Simulation summary

* elementary step HI(ads) + O(ads) → OH(ads) + I(ads) on Cu(111): optB88-vdW//rev-vdW-DF2 (remark: the same calculation in rev-vdW-DF2 missed its lab check; probably too high; no saddle, as the path falls straight to the products; the top lies below the separated reactants or products) maximum energy along the proposed reaction path, relative to the separately adsorbed reactants -0.10 eV